DFT results

Crystal  Case  Functional  Remark  Result
germanium–iodine neutral-atom pair in isolation  lowest state found, referenced to the free atoms  scalar-relativistic r2SCAN  not checked against measurements  E$_{int}$ at R = 1.3 Å 54.50 eV; E$_{int}$ at R = 1.4 Å 36.19 eV; E$_{int}$ at R = 1.5 Å 23.57 eV; E$_{int}$ at R = 1.6 Å 14.81 eV; E$_{int}$ at R = 1.8 Å 4.505 eV; E$_{int}$ at R = 2 Å -0.324 eV
nitrogen–cobalt neutral-atom pair in isolation  lowest state found, referenced to the free atoms  scalar-relativistic MP2  not checked against measurements  E$_{int}$ at R = 0.125 Å 9227.4 eV; E$_{int}$ at R = 0.15 Å 6692.0 eV; E$_{int}$ at R = 0.2 Å 3802.2 eV; E$_{int}$ at R = 0.25 Å 2339.9 eV; E$_{int}$ at R = 0.3 Å 1541.5 eV; E$_{int}$ at R = 0.35 Å 1070.7 eV
an isolated pair of neutral Ca and As atoms  lowest electronic state found, relative to the separate atoms  scalar-relativistic LDA  not checked against measurements  E$_{int}$ at R = 1.1 Å 71.69 eV; E$_{int}$ at R = 1.2 Å 46.23 eV; E$_{int}$ at R = 1.3 Å 29.89 eV; E$_{int}$ at R = 1.4 Å 19.42 eV; E$_{int}$ at R = 1.5 Å 12.64 eV; E$_{int}$ at R = 1.6 Å 8.002 eV
iodine–xenon neutral-atom pair in isolation  lowest state found, referenced to the free atoms  scalar-relativistic ωB97M-V  not checked against measurements  E$_{int}$ at R = 0.35 Å 10206.3 eV; E$_{int}$ at R = 0.4 Å 7148.7 eV; E$_{int}$ at R = 0.45 Å 5133.0 eV; E$_{int}$ at R = 0.5 Å 3785.9 eV; E$_{int}$ at R = 0.6 Å 2108.8 eV; E$_{int}$ at R = 0.7 Å 1272.2 eV
helium–cadmium neutral-atom pair in isolation  lowest state found, referenced to the free atoms  scalar-relativistic r2SCAN  not checked against measurements  E$_{int}$ at R = 0.07 Å 11192.6 eV; E$_{int}$ at R = 0.1 Å 6494.7 eV; E$_{int}$ at R = 0.125 Å 4480.4 eV; E$_{int}$ at R = 0.15 Å 3254.9 eV; E$_{int}$ at R = 0.2 Å 1927.2 eV; E$_{int}$ at R = 0.25 Å 1253.5 eV
an isolated pair of neutral Sr and Zr atoms  lowest electronic state found, relative to the separate atoms  scalar-relativistic Hartree-Fock  not checked against measurements  E$_{int}$ at R = 0.3 Å 9502.4 eV; E$_{int}$ at R = 0.35 Å 6340.4 eV; E$_{int}$ at R = 0.4 Å 4454.5 eV; E$_{int}$ at R = 0.45 Å 3259.5 eV; E$_{int}$ at R = 0.5 Å 2329.1 eV; E$_{int}$ at R = 0.6 Å 1270.1 eV
platinum–bismuth neutral-atom pair in isolation  lowest state found, referenced to the free atoms  scalar-relativistic CCSD(T)  not checked against measurements; lacks spin-orbit coupling, which matters here  E$_{int}$ at R = 1.2 Å 166.8 eV; E$_{int}$ at R = 1.3 Å 108.2 eV; E$_{int}$ at R = 1.4 Å 69.36 eV; E$_{int}$ at R = 1.5 Å 43.72 eV; E$_{int}$ at R = 1.6 Å 26.57 eV; E$_{int}$ at R = 1.8 Å 8.089 eV
copper–cadmium neutral-atom pair in isolation  lowest state found, referenced to the free atoms  scalar-relativistic r2SCAN  not checked against measurements  E$_{int}$ at R = 2.2 Å -0.506 eV; E$_{int}$ at R = 2.4 Å -0.787 eV
an isolated pair of neutral Co and Y atoms  lowest electronic state found, relative to the separate atoms  scalar-relativistic CCSD(T)  not checked against measurements  E$_{int}$ at R = 0.35 Å 4660.6 eV; E$_{int}$ at R = 0.4 Å 3240.0 eV; E$_{int}$ at R = 0.45 Å 2325.8 eV; E$_{int}$ at R = 0.5 Å 1695.5 eV; E$_{int}$ at R = 0.6 Å 953.4 eV; E$_{int}$ at R = 0.7 Å 532.4 eV
tellurium–mercury neutral-atom pair in isolation  lowest state found, referenced to the free atoms  scalar-relativistic LDA  not checked against measurements  E$_{int}$ at R = 1.5 Å 37.19 eV; E$_{int}$ at R = 1.6 Å 23.57 eV; E$_{int}$ at R = 1.8 Å 8.754 eV; E$_{int}$ at R = 2 Å 2.436 eV; E$_{int}$ at R = 2.2 Å -0.067 eV; E$_{int}$ at R = 2.4 Å -0.846 eV
yttrium–zirconium neutral-atom pair in isolation  lowest state found, referenced to the free atoms  scalar-relativistic ωB97M-V  not checked against measurements  E$_{int}$ at R = 0.7 Å 772.7 eV; E$_{int}$ at R = 0.8 Å 487.1 eV; E$_{int}$ at R = 0.9 Å 312.5 eV; E$_{int}$ at R = 1 Å 202.3 eV; E$_{int}$ at R = 1.1 Å 131.7 eV; E$_{int}$ at R = 1.2 Å 85.61 eV
oxygen–arsenic neutral-atom pair in isolation  lowest state found, referenced to the free atoms  scalar-relativistic Hartree-Fock  not checked against measurements  E$_{int}$ at R = 0.45 Å 736.4 eV; E$_{int}$ at R = 0.5 Å 538.7 eV; E$_{int}$ at R = 0.6 Å 307.3 eV; E$_{int}$ at R = 0.7 Å 186.4 eV; E$_{int}$ at R = 0.8 Å 114.2 eV; E$_{int}$ at R = 0.9 Å 66.44 eV
manganese–technetium neutral-atom pair in isolation  lowest state found, referenced to the free atoms  scalar-relativistic ωB97M-V  not checked against measurements  E$_{int}$ at R = 2 Å 0.355 eV
an isolated pair of neutral Na and Se atoms  lowest electronic state found, relative to the separate atoms  scalar-relativistic ωB97M-V  not checked against measurements  E$_{int}$ at R = 1.8 Å 1.425 eV; E$_{int}$ at R = 2 Å -0.587 eV; E$_{int}$ at R = 2.2 Å -1.805 eV
zinc–silver neutral-atom pair in isolation  lowest state found, referenced to the free atoms  scalar-relativistic Hartree-Fock  not checked against measurements  E$_{int}$ at R = 0.3 Å 8825.0 eV; E$_{int}$ at R = 0.35 Å 5914.9 eV; E$_{int}$ at R = 0.4 Å 4116.2 eV; E$_{int}$ at R = 0.45 Å 2974.6 eV; E$_{int}$ at R = 0.5 Å 2135.6 eV; E$_{int}$ at R = 0.6 Å 1121.4 eV
thallium–bismuth neutral-atom pair in isolation  lowest state found, referenced to the free atoms  scalar-relativistic r2SCAN  not checked against measurements  E$_{int}$ at R = 0.45 Å 8603.5 eV; E$_{int}$ at R = 0.5 Å 6044.1 eV; E$_{int}$ at R = 0.6 Å 3250.7 eV; E$_{int}$ at R = 0.7 Å 1878.1 eV; E$_{int}$ at R = 0.8 Å 1126.8 eV; E$_{int}$ at R = 0.9 Å 698.8 eV